Calculated properties

Q: What does DD-RSH-CAM give for Co on Y's site in rhombohedral YOF (space group R-3m)?
A: The r_min(Co–O), charge state q = -2 is 1.96 Å, the Co displacement from the ideal lattice site, charge state -2 is 0.94 Å, the r_min(Co–O), charge state q = -4 is 2.12 Å and the Co displacement from the ideal lattice site, charge state -4 is 1.31 Å.

Task: estimate the DD-RSH-CAM result for the Co interstitial in normal spinel Al2MgO4.
Answer: r_min(Co–O), charge state q = +4 1.85 Å, r_min(Co–O), charge state q = +3 1.82 Å, r_min(Co–O), charge state q = +2 1.92 Å, r_min(Co–O), charge state q = +1 1.99 Å, r_min(Co–O), charge state q = 0 1.91 Å and r_min(Co–O), charge state q = -1 1.99 Å